First-principles data

Within PBEsol, tetragonal LaBi₂O₄Br (space group #123) (uniaxially strained by +0.8% along [100]) is found to have a lowest ω_opt(Γ) (< 0 if imaginary) of 51.95 cm-1, an average high-frequency dielectric constant of 6.213 and a direction-averaged n(0) of 2.493.